Relaxed structures from a DFT study of Se on Si's site at the intrinsic stacking fault on (111) in SiC (F-43m)

They can include metastable forms, forms that only their symmetry keeps from distorting, and reference structures, such as a clean host or a free molecule. Many lattices were held, and may come from another functional. Learned potentials proposed many of the starting structures, and made any amorphous part.

A periodic cell with the fault and a point defect at one site (132 C, 1 Se and 131 Si atoms), relaxed in r2SCAN:
264
Lattice="9.2362 -5.3325 0 0 10.6651 0 0 0 27.6685" pbc="T T T"
C 4.62 -2.666 1.88
C 7.699 -2.666 1.88
C 0.001 0 1.88
C 3.08 0 1.88
C 6.159 0 1.88
C 1.541 2.666 1.88
C 4.619 2.666 1.881
C 7.698 2.666 1.88
C 0.002 5.333 1.88
C 3.08 5.333 1.88
C 6.159 5.332 1.88
C 1.541 7.999 1.88
Si 6.159 -3.555 2.506
Si 1.541 -0.889 2.507
Si 4.62 -0.889 2.506
Si 7.699 -0.889 2.506
Si 0.002 1.777 2.506
Si 3.08 1.777 2.507
Si 6.159 1.777 2.506
Si 1.541 4.444 2.506
Si 4.619 4.444 2.506
Si 7.698 4.444 2.506
Si 0.002 7.11 2.506
Si 3.08 7.11 2.506
C 6.159 -3.555 4.391
C 1.541 -0.889 4.392
C 4.62 -0.889 4.392
C 7.698 -0.888 4.391
C 0.002 1.778 4.392
C 3.08 1.778 4.392
C 6.159 1.778 4.391
C 1.541 4.444 4.392
C 4.619 4.444 4.391
C 7.698 4.444 4.392
C 0.001 7.11 4.391
C 3.08 7.11 4.391
Si 7.698 -4.444 5.018
Si 3.08 -1.777 5.018
Si 6.159 -1.777 5.018
Si 1.541 0.889 5.018
Si 4.619 0.889 5.018
Si 7.698 0.889 5.018
Si 0.002 3.555 5.018
Si 3.08 3.555 5.018
Si 6.159 3.555 5.018
Si 1.541 6.222 5.018
Si 4.62 6.221 5.018
Si 0.001 8.888 5.018
C 7.698 -4.444 6.903
C 3.08 -1.777 6.903
C 6.159 -1.777 6.903
C 1.54 0.889 6.904
C 4.619 0.889 6.903
C 7.698 0.889 6.902
C 0.001 3.555 6.903
C 3.08 3.555 6.903
C 6.158 3.555 6.903
C 1.541 6.222 6.903
C 4.62 6.221 6.902
C 0.001 8.888 6.903
Si 4.62 -2.666 7.529
Si 7.698 -2.666 7.53
Si 0.001 0 7.53
Si 3.08 0 7.53
Si 6.159 0 7.528
Si 1.541 2.666 7.53
Si 4.619 2.666 7.53
Si 7.698 2.666 7.529
Si 0.001 5.333 7.529
Si 3.08 5.333 7.528
Si 6.159 5.333 7.529
Si 1.541 7.999 7.53
C 4.619 -2.667 9.413
C 7.698 -2.667 9.416
C 0.001 0 9.416
C 3.08 0 9.415
C 6.159 0 9.412
C 1.541 2.666 9.415
C 4.619 2.666 9.415
C 7.698 2.666 9.414
C 0.001 5.333 9.413
C 3.08 5.332 9.412
C 6.158 5.333 9.414
C 1.54 7.999 9.415
Si 6.158 -3.555 10.04
Si 1.541 -0.888 10.042
Si 4.62 -0.889 10.038
Si 7.697 -0.888 10.039
Si 0.002 1.777 10.042
Si 3.08 1.777 10.042
Si 6.159 1.777 10.04
Si 1.541 4.444 10.038
Si 4.619 4.444 10.04
Si 7.697 4.443 10.04
Si 0.001 7.109 10.04
Si 3.08 7.109 10.038
C 6.157 -3.555 11.924
C 1.541 -0.889 11.929
C 4.621 -0.89 11.921
C 7.696 -0.888 11.922
C 0.002 1.778 11.929
C 3.08 1.777 11.928
C 6.158 1.777 11.923
C 1.541 4.445 11.921
C 4.619 4.443 11.923
C 7.696 4.443 11.924
C 0 7.109 11.924
C 3.08 7.107 11.922
Si 3.086 -1.782 12.547
Si 0.001 3.562 12.547
Si 6.159 -1.778 12.556
Si 1.544 0.891 12.562
Si 4.621 0.887 12.558
Si 7.696 0.889 12.557
Si 3.079 3.557 12.558
Si 6.155 3.553 12.557
Si 9.234 3.552 12.553
Si 1.54 6.221 12.556
Si 4.619 6.219 12.557
Si 7.694 6.22 12.553
C 3.09 -1.783 14.433
C 6.16 -1.779 14.449
C 4.622 0.885 14.441
C 7.697 0.889 14.447
C 0.001 3.566 14.434
C 3.078 3.559 14.441
C 6.155 3.552 14.446
C 9.235 3.551 14.443
C 1.541 6.222 14.449
C 4.619 6.22 14.447
C 7.694 6.22 14.444
C 1.545 0.891 14.464
Si 9.234 -3.543 15.032
Si 1.55 9.767 15.031
Si 4.622 -0.885 15.077
Si 7.697 -0.887 15.076
Si 3.098 1.788 15.109
Si 6.156 1.775 15.084
Si 9.235 1.772 15.082
Si 1.545 4.444 15.077
Si 4.616 4.442 15.084
Si 7.693 4.44 15.075
Si 3.082 7.107 15.076
Si 6.153 7.11 15.082
C 9.123 -3.472 16.915
C 3.17 1.829 16.94
C 1.555 9.635 16.914
C 4.626 -0.884 16.971
C 7.695 -0.889 16.971
C 6.174 1.773 16.976
C 9.232 1.758 16.974
C 1.549 4.447 16.971
C 7.689 4.438 16.962
C 4.623 4.459 16.976
C 3.078 7.107 16.971
C 6.139 7.114 16.974
Si 3.124 -1.796 17.604
Si 6.16 -1.777 17.6
Si 4.609 0.904 17.591
Si 7.696 0.885 17.601
Si 3.088 3.538 17.591
Si 9.203 3.528 17.616
Si 0.008 3.602 17.604
Si 6.151 3.55 17.595
Si 1.542 6.222 17.601
Si 4.615 6.22 17.601
Si 7.658 6.204 17.616
Se 1.114 0.642 17.796
C 7.685 -4.436 19.502
C 3.082 -1.771 19.489
C 6.161 -1.775 19.488
C 4.631 0.891 19.487
C 7.701 0.884 19.49
C 0.008 3.553 19.489
C 3.088 3.563 19.487
C 6.161 3.556 19.488
C 1.544 6.221 19.488
C 4.617 6.225 19.49
C 0.002 8.871 19.502
C 1.566 0.903 19.667
Si 4.626 -2.668 20.121
Si 7.694 -2.664 20.123
Si 3.132 -0.007 20.146
Si 6.164 0 20.116
Si 1.561 2.714 20.146
Si 4.621 2.666 20.117
Si 7.695 2.658 20.125
Si 0.004 5.338 20.121
Si 3.083 5.336 20.116
Si 6.151 5.333 20.125
Si 9.204 5.313 20.137
Si 1.541 7.994 20.123
C 4.621 -2.667 22.007
C 7.7 -2.665 22.008
C 3.084 -0.005 22.023
C 6.159 -0.002 22.007
C 1.539 2.672 22.023
C 4.618 2.665 22.007
C 7.694 2.664 22.011
C 0.002 5.333 22.007
C 3.079 5.333 22.007
C 6.155 5.329 22.011
C 9.224 5.324 22.026
C 1.543 7.998 22.008
Si 6.16 -3.557 22.634
Si 9.233 -3.558 22.64
Si 4.625 -0.894 22.643
Si 7.699 -0.889 22.636
Si 3.082 1.778 22.639
Si 6.156 1.775 22.637
Si 1.54 4.45 22.644
Si 4.617 4.442 22.636
Si 7.69 4.438 22.646
Si 0 7.111 22.634
Si 3.081 7.11 22.636
Si 1.537 9.773 22.64
C 6.16 -3.556 24.521
C 1.541 -0.89 24.525
C 4.622 -0.891 24.526
C 7.699 -0.889 24.522
C 0.001 1.777 24.525
C 3.08 1.777 24.524
C 6.157 1.776 24.523
C 1.541 4.446 24.527
C 4.618 4.442 24.523
C 7.694 4.441 24.529
C 0.002 7.11 24.521
C 3.081 7.11 24.522
Si 7.698 0.888 25.149
Si 4.62 6.22 25.149
Si 3.081 -1.778 25.15
Si 6.161 -1.779 25.151
Si 1.54 0.888 25.15
Si 4.62 0.887 25.151
Si 0.001 3.555 25.15
Si 3.08 3.555 25.151
Si 6.156 3.553 25.152
Si 1.541 6.223 25.151
Si 7.698 6.22 25.151
Si 0 8.887 25.151
C 7.698 -4.444 27.037
C 3.081 -1.778 27.036
C 6.16 -1.778 27.036
C 1.541 0.888 27.036
C 4.619 0.888 27.037
C 7.698 0.889 27.035
C 0.001 3.555 27.036
C 3.08 3.555 27.037
C 6.157 3.554 27.038
C 1.541 6.222 27.036
C 4.62 6.221 27.035
C 0.001 8.887 27.037
Si 4.62 -2.667 27.662
Si 7.699 -2.667 27.663
Si 0.001 0 27.663
Si 3.08 -0.001 27.663
Si 6.159 -0.001 27.662
Si 1.541 2.666 27.663
Si 4.619 2.665 27.664
Si 7.698 2.666 27.663
Si 0.002 5.333 27.662
Si 3.08 5.333 27.662
Si 6.159 5.332 27.663
Si 1.541 7.999 27.663

A periodic cell with the fault and a point defect at one site (132 C, 1 Se and 131 Si atoms), relaxed in r2SCAN:
264
Lattice="9.2362 -5.3325 0 0 10.6651 0 0 0 27.6685" pbc="T T T"
Si 7.704 -2.671 -0.001
C 4.622 -2.669 1.882
C 7.701 -2.669 1.883
C 0.004 -0.003 1.882
C 3.082 -0.003 1.882
C 6.161 -0.003 1.882
C 1.543 2.664 1.882
C 4.622 2.664 1.882
C 7.7 2.664 1.881
C 0.004 5.33 1.881
C 3.082 5.33 1.881
C 6.161 5.33 1.882
C 1.543 7.996 1.882
Si 6.161 -3.557 2.509
Si 1.543 -0.891 2.509
Si 4.621 -0.891 2.509
Si 7.7 -0.891 2.509
Si 0.004 1.775 2.51
Si 3.082 1.775 2.509
Si 6.161 1.775 2.509
Si 1.543 4.442 2.509
Si 4.621 4.441 2.509
Si 7.7 4.441 2.509
Si 0.003 7.108 2.509
Si 3.082 7.108 2.509
C 6.16 -3.556 4.394
C 1.541 -0.89 4.394
C 4.62 -0.89 4.394
C 7.699 -0.89 4.394
C 0.002 1.776 4.395
C 3.08 1.776 4.394
C 6.159 1.776 4.394
C 1.541 4.443 4.394
C 4.62 4.443 4.394
C 7.699 4.442 4.394
C 0.002 7.109 4.394
C 3.081 7.109 4.394
Si 7.698 -4.445 5.021
Si 3.08 -1.778 5.021
Si 6.159 -1.779 5.021
Si 1.541 0.888 5.022
Si 4.619 0.888 5.021
Si 7.698 0.887 5.021
Si 0.002 3.554 5.021
Si 3.08 3.554 5.021
Si 6.159 3.554 5.021
Si 1.541 6.221 5.021
Si 4.62 6.22 5.021
Si 0.001 8.886 5.021
C 7.697 -4.444 6.907
C 3.078 -1.777 6.907
C 6.158 -1.777 6.906
C 1.539 0.889 6.907
C 4.617 0.889 6.907
C 7.697 0.888 6.905
C 0 3.555 6.906
C 3.079 3.555 6.907
C 6.157 3.555 6.906
C 1.54 6.222 6.906
C 4.619 6.222 6.905
C 0 8.888 6.906
Si 4.617 -2.665 7.532
Si 7.697 -2.666 7.533
Si 0 0 7.534
Si 3.078 0.001 7.535
Si 6.156 0.001 7.532
Si 1.539 2.666 7.534
Si 4.617 2.667 7.534
Si 7.696 2.665 7.532
Si 0 5.333 7.532
Si 3.079 5.334 7.532
Si 6.157 5.333 7.532
Si 1.539 8 7.534
C 9.234 -5.332 9.419
C 4.615 -2.664 9.416
C 7.695 -2.665 9.418
C 3.076 0.001 9.421
C 6.154 0.002 9.416
C 9.235 0.001 9.417
C 1.538 2.667 9.419
C 4.614 2.667 9.421
C 7.694 2.665 9.415
C 3.079 5.336 9.415
C 6.155 5.333 9.417
C 1.537 8.002 9.421
Si 6.153 -3.552 10.042
Si 9.234 -3.554 10.047
Si 1.537 -0.885 10.049
Si 4.616 -0.888 10.045
Si 7.692 -0.886 10.041
Si 3.075 1.778 10.049
Si 6.154 1.779 10.044
Si 9.233 1.779 10.045
Si 1.54 4.447 10.04
Si 4.616 4.446 10.045
Si 7.694 4.441 10.04
Si 3.076 7.113 10.044
C 9.229 -3.551 11.933
C 1.535 -0.883 11.939
C 4.616 -0.888 11.931
C 7.689 -0.882 11.922
C 3.072 1.778 11.939
C 6.152 1.78 11.929
C 9.232 1.78 11.93
C 1.541 4.449 11.921
C 4.614 4.446 11.93
C 7.692 4.44 11.921
C 3.074 7.114 11.929
C 6.148 7.114 11.922
Si 9.232 -1.762 12.547
Si 7.681 6.217 12.547
Si 3.078 -1.776 12.562
Si 6.156 -1.777 12.563
Si 1.528 0.895 12.58
Si 4.616 0.889 12.562
Si 7.691 0.892 12.562
Si 3.074 3.559 12.56
Si 6.153 3.557 12.561
Si 9.23 3.557 12.56
Si 1.535 6.224 12.561
Si 4.612 6.225 12.562
C 9.23 -1.741 14.415
C 7.662 6.208 14.415
C 3.078 -1.776 14.455
C 6.155 -1.777 14.456
C 1.513 0.904 14.495
C 4.616 0.888 14.454
C 7.688 0.897 14.451
C 3.074 3.558 14.456
C 6.15 3.557 14.454
C 9.231 3.557 14.456
C 1.533 6.226 14.454
C 4.605 6.225 14.451
Si 9.143 -3.502 15.066
Si 4.619 -0.89 15.085
Si 7.693 -0.882 15.091
Si 3.078 1.78 15.063
Si 6.155 1.784 15.085
Si 9.228 1.779 15.081
Si 1.527 4.444 15.077
Si 4.613 4.45 15.081
Si 7.689 4.454 15.077
Si 3.071 7.108 15.085
Si 6.149 7.11 15.091
Si 1.536 9.775 15.063
C 8.845 -3.331 16.813
C 4.62 -0.89 16.98
C 7.657 -0.812 16.982
C 3.203 1.797 16.974
C 6.166 1.803 16.979
C 9.232 1.785 16.976
C 1.524 4.437 16.972
C 4.609 4.442 16.976
C 7.693 4.46 16.972
C 3.059 7.089 16.979
C 6.069 7.105 16.982
C 1.583 9.659 16.974
Si 6.16 -1.779 17.597
Si 9.171 -1.739 17.574
Se 1.596 0.856 17.639
Si 4.679 0.872 17.622
Si 7.687 0.924 17.609
Si 9.21 3.545 17.611
Si 3.074 3.582 17.611
Si 6.153 3.567 17.603
Si 1.526 6.218 17.603
Si 4.581 6.211 17.609
Si 7.629 6.257 17.574
Si 3.123 8.843 17.622
C 7.705 -4.446 19.48
C 6.167 -1.784 19.491
C 4.643 0.879 19.504
C 7.707 0.892 19.498
C 0.005 3.547 19.479
C 3.084 3.549 19.493
C 6.163 3.553 19.491
C 1.543 6.215 19.492
C 4.619 6.209 19.498
C 0.007 8.885 19.493
C 3.099 8.869 19.504
C 1.601 0.851 19.614
Si 7.706 -2.673 20.116
Si 6.18 -0.01 20.129
Si 1.545 2.687 20.134
Si 4.631 2.661 20.123
Si 7.7 2.662 20.126
Si 0.006 5.326 20.119
Si 3.083 5.33 20.126
Si 6.164 5.328 20.119
Si 9.22 5.315 20.134
Si 1.549 7.989 20.123
Si 4.637 7.982 20.129
Si 3.141 -0.037 20.162
C 7.706 -2.673 22.007
C 0.01 -0.005 22.013
C 3.106 -0.016 22.034
C 6.171 -0.008 22.015
C 1.548 2.659 22.013
C 4.626 2.661 22.008
C 7.705 2.663 22.011
C 0.009 5.326 22.008
C 3.085 5.326 22.011
C 6.167 5.327 22.008
C 1.548 7.993 22.008
C 4.632 7.99 22.015
Si 6.17 -3.563 22.639
Si 7.709 -0.897 22.639
Si 0.005 1.773 22.639
Si 3.093 1.769 22.641
Si 6.166 1.771 22.638
Si 1.547 4.441 22.641
Si 4.627 4.439 22.637
Si 7.702 4.438 22.641
Si 0.008 7.104 22.637
Si 3.088 7.104 22.638
Si 1.553 9.768 22.641
Si 4.641 -0.902 22.655
C 6.167 -3.562 24.525
C 4.632 -0.898 24.534
C 7.707 -0.896 24.525
C 0.008 1.772 24.523
C 3.087 1.772 24.525
C 6.165 1.772 24.524
C 1.547 4.438 24.525
C 4.626 4.439 24.523
C 7.705 4.438 24.525
C 0.008 7.104 24.523
C 3.087 7.105 24.524
C 1.548 9.77 24.525
Si 7.705 -4.449 25.153
Si 3.088 -1.783 25.154
Si 6.169 -1.785 25.157
Si 1.548 0.883 25.152
Si 4.627 0.883 25.154
Si 7.705 0.883 25.151
Si 0.008 3.549 25.153
Si 6.165 3.55 25.152
Si 3.087 3.55 25.152
Si 1.547 6.216 25.151
Si 4.626 6.216 25.151
Si 0.008 8.882 25.152
C 7.703 -4.448 27.038
C 3.085 -1.782 27.038
C 6.165 -1.783 27.041
C 1.545 0.885 27.037
C 4.624 0.885 27.038
C 7.703 0.884 27.037
C 0.006 3.55 27.038
C 3.085 3.551 27.037
C 6.163 3.551 27.037
C 1.545 6.217 27.037
C 4.624 6.217 27.037
C 0.006 8.883 27.037
Si 4.624 -2.67 27.666
Si 0.006 -0.004 27.665
Si 3.084 -0.004 27.665
Si 6.164 -0.004 27.666
Si 1.545 2.662 27.665
Si 4.624 2.663 27.665
Si 7.702 2.662 27.664
Si 0.006 5.328 27.664
Si 3.085 5.329 27.665
Si 6.163 5.329 27.665
Si 1.545 7.995 27.665

A periodic cell with the fault and a point defect at one site (132 C, 1 Se and 131 Si atoms), relaxed in r2SCAN:
264
Lattice="9.2362 -5.3325 0 0 10.6651 0 0 0 27.6685" pbc="T T T"
C 7.696 -2.668 1.878
C 3.078 -0.002 1.879
C 6.157 -0.002 1.878
C 1.538 2.664 1.879
C 4.616 2.664 1.88
C 7.696 2.664 1.879
C -0.001 5.331 1.878
C 3.078 5.331 1.878
C 6.156 5.33 1.879
C 9.235 5.331 1.879
C 1.539 7.997 1.878
C 4.617 7.997 1.878
Si 4.618 -0.891 2.506
Si 7.696 -0.89 2.506
Si -0.001 1.776 2.506
Si 3.078 1.775 2.506
Si 6.157 1.776 2.506
Si 1.539 4.442 2.506
Si 4.617 4.442 2.506
Si 7.696 4.442 2.506
Si -0.001 7.108 2.506
Si 3.078 7.108 2.506
Si 6.157 7.108 2.506
Si 1.539 9.774 2.506
C 6.159 -3.556 4.391
C 1.54 -0.89 4.391
C 4.619 -0.89 4.391
C 7.698 -0.89 4.391
C 0.001 1.777 4.391
C 3.079 1.776 4.391
C 6.158 1.776 4.391
C 1.54 4.443 4.391
C 4.619 4.443 4.391
C 7.698 4.443 4.391
C 0.001 7.109 4.391
C 3.08 7.109 4.391
Si 7.699 -4.444 5.018
Si 3.08 -1.778 5.018
Si 6.159 -1.778 5.018
Si 1.54 0.888 5.019
Si 4.619 0.888 5.018
Si 7.698 0.888 5.017
Si 0.001 3.554 5.018
Si 3.08 3.554 5.018
Si 6.159 3.554 5.018
Si 1.541 6.221 5.018
Si 4.619 6.22 5.017
Si 0.001 8.887 5.018
C 7.7 -4.443 6.903
C 3.082 -1.777 6.903
C 6.161 -1.778 6.903
C 1.542 0.889 6.904
C 4.62 0.889 6.903
C 7.699 0.89 6.902
C 0.003 3.555 6.903
C 3.081 3.555 6.903
C 6.16 3.555 6.903
C 1.542 6.222 6.903
C 4.621 6.221 6.902
C 0.003 8.888 6.903
Si 4.622 -2.667 7.529
Si 7.701 -2.666 7.531
Si 0.003 0.001 7.532
Si 3.082 0 7.531
Si 6.161 0 7.529
Si 1.542 2.667 7.531
Si 4.621 2.666 7.53
Si 7.701 2.667 7.529
Si 0.002 5.334 7.529
Si 3.082 5.333 7.529
Si 6.161 5.333 7.529
Si 1.543 8 7.531
C 4.624 -2.667 9.412
C 7.704 -2.665 9.418
C 0.006 0.002 9.418
C 3.084 0.001 9.416
C 6.163 0.002 9.414
C 1.544 2.668 9.416
C 4.623 2.668 9.415
C 7.703 2.669 9.412
C 0.003 5.336 9.412
C 3.084 5.335 9.414
C 6.164 5.335 9.412
C 1.545 8.002 9.418
Si 6.164 -3.553 10.041
Si 1.545 -0.885 10.046
Si 4.624 -0.89 10.037
Si 7.702 -0.886 10.041
Si 0.007 1.779 10.046
Si 3.084 1.779 10.044
Si 6.165 1.781 10.038
Si 1.542 4.448 10.037
Si 4.626 4.447 10.038
Si 7.702 4.446 10.041
Si 0.005 7.113 10.041
Si 3.085 7.112 10.041
C 6.166 -3.552 11.926
C 1.546 -0.882 11.936
C 4.626 -0.892 11.918
C 7.704 -0.885 11.927
C 0.01 1.779 11.936
C 3.089 1.783 11.93
C 6.17 1.782 11.918
C 7.703 4.446 11.927
C 1.541 4.451 11.918
C 4.629 4.451 11.919
C 0.008 7.115 11.926
C 3.086 7.114 11.927
Si 4.637 0.886 12.544
Si 3.086 3.572 12.544
Si 7.702 -4.443 12.559
Si 3.088 -1.775 12.557
Si 6.166 -1.775 12.558
Si 1.554 0.896 12.576
Si 7.706 0.893 12.559
Si 0.008 3.56 12.557
Si 6.162 3.557 12.559
Si 1.547 6.226 12.558
Si 4.627 6.226 12.559
Si 0.004 8.89 12.558
C 4.656 0.877 14.411
C 7.713 0.894 14.448
C 3.089 3.593 14.411
C 4.631 6.232 14.448
C 7.702 -4.443 14.451
C 3.088 -1.773 14.452
C 6.169 -1.773 14.45
C 1.569 0.905 14.492
C 0.009 3.56 14.452
C 6.163 3.558 14.452
C 1.55 6.228 14.45
C 0.004 8.891 14.451
Si 6.163 -3.546 15.082
Si 1.546 -0.888 15.059
Si 4.629 -0.877 15.073
Si 7.706 -0.881 15.078
Si 0.004 1.782 15.059
Si 3.175 1.833 15.062
Si 6.169 1.779 15.087
Si 1.556 4.446 15.073
Si 7.699 4.444 15.081
Si 4.626 4.452 15.087
Si 0.011 7.109 15.082
Si 3.091 7.113 15.078
C 3.474 2.005 16.808
C 6.152 -3.526 16.976
C 9.116 -3.533 16.971
C 4.625 -0.87 16.969
C 7.71 -0.888 16.973
C 6.249 1.774 16.979
C 1.559 4.44 16.969
C 7.699 4.444 16.977
C 4.662 4.524 16.979
C 0.023 7.09 16.976
C 3.086 7.12 16.973
C 1.498 9.661 16.971
Si 3.109 -1.785 17.608
Si 6.165 -1.763 17.599
Se 1.486 0.857 17.635
Si 4.688 0.928 17.57
Si 7.737 0.881 17.606
Si 9.195 3.512 17.619
Si 0.009 3.584 17.608
Si 3.148 3.596 17.57
Si 6.159 3.555 17.593
Si 1.556 6.22 17.599
Si 7.639 6.206 17.619
Si 4.632 6.259 17.606
C 6.154 -1.777 19.488
C 9.234 -1.782 19.489
C 4.612 0.889 19.476
C 7.698 0.878 19.494
C 3.076 3.549 19.476
C 9.219 3.538 19.501
C 6.15 3.55 19.488
C 1.539 6.217 19.488
C 4.611 6.227 19.494
C 7.675 6.214 19.501
C 3.074 8.887 19.49
C 1.479 0.853 19.611
Si 7.687 -2.67 20.12
Si 3.097 -0.015 20.13
Si 6.152 -0.002 20.115
Si 9.235 0 20.123
Si 1.536 2.689 20.13
Si 4.611 2.662 20.113
Si 7.681 2.652 20.126
Si 3.076 5.328 20.115
Si 6.138 5.325 20.126
Si 1.532 7.991 20.12
Si 4.618 7.997 20.123
Si 9.177 5.298 20.159
C 7.691 -2.67 22.005
C 3.071 -0.003 22.009
C 6.151 -0.004 22.005
C 9.233 -0.005 22.008
C 1.534 2.66 22.009
C 4.611 2.662 22.004
C 7.686 2.659 22.012
C 3.072 5.328 22.005
C 6.146 5.326 22.012
C 9.212 5.318 22.031
C 1.534 7.995 22.005
C 4.613 7.997 22.008
Si 9.225 -3.562 22.638
Si 4.615 -0.893 22.638
Si 7.691 -0.892 22.633
Si 3.076 1.775 22.636
Si 6.148 1.772 22.636
Si 9.23 1.773 22.635
Si 1.535 4.442 22.638
Si 4.609 4.437 22.636
Si 3.074 7.105 22.633
Si 6.151 7.105 22.635
Si 1.529 9.769 22.638
Si 7.677 4.432 22.651
C 9.23 -3.559 24.522
C 4.613 -0.893 24.522
C 7.692 -0.893 24.519
C 3.073 1.773 24.52
C 6.15 1.772 24.522
C 9.231 1.774 24.52
C 1.534 4.439 24.522
C 4.611 4.438 24.522
C 7.686 4.436 24.531
C 3.074 7.106 24.519
C 6.153 7.106 24.52
C 1.534 9.772 24.522
Si 6.153 -1.781 25.148
Si 9.231 -1.781 25.148
Si 1.534 0.885 25.149
Si 4.613 0.885 25.15
Si 7.692 0.885 25.148
Si 3.073 3.551 25.15
Si 1.535 6.218 25.148
Si 4.613 6.217 25.148
Si 3.074 8.883 25.148
Si 6.149 3.549 25.154
Si 9.23 3.551 25.151
Si 7.691 6.217 25.151
C 6.155 -1.781 27.034
C 9.233 -1.78 27.034
C 1.536 0.886 27.034
C 4.614 0.885 27.035
C 7.694 0.886 27.033
C 3.075 3.552 27.035
C 6.152 3.551 27.037
C 9.233 3.552 27.035
C 1.537 6.218 27.034
C 4.615 6.218 27.033
C 7.693 6.218 27.035
C 3.076 8.884 27.034
Si 7.694 -2.669 27.662
Si 3.076 -0.003 27.662
Si 6.155 -0.003 27.661
Si 9.234 -0.003 27.661
Si 1.536 2.663 27.662
Si 4.614 2.663 27.664
Si 7.694 2.663 27.662
Si 3.076 5.33 27.661
Si 6.154 5.329 27.662
Si 9.234 5.33 27.662
Si 1.537 7.996 27.662
Si 4.616 7.996 27.661
